Simulation summary

Formula & Symmetry & Theory & Remark & Result \\
\hline
In2Al3Sb4As & R3m & r²SCAN & doubtful: the gap is so narrow that the bands may be inverted & direction-averaged hole mass m_h (harmonic mean) 0.138 mₑ \\
PdB & P3̄m1, trigonal & MS0 & - & average volume per atom 11 Å³/atom \\